Computed values

antiperovskite InCo₃N
functional: r2SCAN+rVV10
volume: 11.1 Å3/atom

Na₂KP (Fm3̄m, #225)
functional: DFT-r2SCAN
volume: 23.1 Å3/atom

RhCoCa₃O₆ (C2/c, #15)
functional: r2SCAN+U
volume: 11.9 Å3/atom

AlCu₂BS₄ (I4̄, #82)
functional: DFT-r2SCAN
volume: 16.1 Å3/atom

PtUAs (P6₃/mmc, #194)
functional: DFT-r2SCAN
volume: 21.0 Å3/atom

ScTiFe3Ge (P63mc)
functional: DFT-r2SCAN
volume: 14.2 Å3/atom

TcLi₂Cl₆ (C2/m, #12)
functional: DFT-r2SCAN
volume: 22.6 Å3/atom

HfTi2O6 (P312)
functional: r2SCANh
volume: 10.8 Å3/atom